First-principles data

YSc2Ag3 [P4/mmm]; r²SCAN; ε″ (interband, 3 eV): 6.9; ε″ (interband, 5 eV): 5.4
AgAsBr4 [C2/c]; r2SCAN+rVV10; in-plane conduction-band effective mass: 1.3 m_e; density of states effective mass for electrons: 2.7 m_e; effective density of states in the conduction band at 300 K: 1.1e+20 cm^-3; E_CB2 − E_CB1: 0.14 eV; hole effective mass mh*: 0.61 m_e; in-plane hole effective mass: 0.49 m_e
AgCl4Cu [C2/c]; r2SCAN+U+rVV10; number of electrons in occupied 4d states per Ag atom: 9.5; Ag 4d-band center vs. VBM (occupied states): -3.33 eV; number of electrons in occupied 3d states per Cu atom: 9.3; Cu 3d-band center vs. VBM (occupied states): -3.85 eV; number of electrons in occupied 3p states per Cl atom: 5.5; Cl 3p-band center vs. VBM (occupied states): -2.62 eV
AgBr8Na2Pa [P2/m]; r2SCAN+rVV10; average volume of sodium atoms by Bader partitioning: 9.9 Å^3; average volume of silver atoms by Bader partitioning: 22.6 Å^3; average volume of protactinium atoms by Bader partitioning: 19.0 Å^3; average volume of bromine atoms by Bader partitioning: 39.7 Å^3
AsNi2 [P4/nmm]; r²SCAN; average volume per atom: 12.4 Å³ per atom
Ba2O6TiY [Fm-3m]; r²SCAN; ε″ (interband, 3 eV): 0.09; ε″ (interband, 5 eV): 3.8
Ga2MgNi2Y [P-3m1]; r²SCAN; unsigned quadrupole coupling constant (QCC) of Ga: 20.9 MHz; highest ν_NQR(Ga): 10.5 MHz
C20H24N4O6 [P-1]; r2SCAN+rVV10; hull distance: 172 meV atom⁻¹; E_coh: 4.86 eV atom⁻¹; theoretical density: 1.44 g/cm³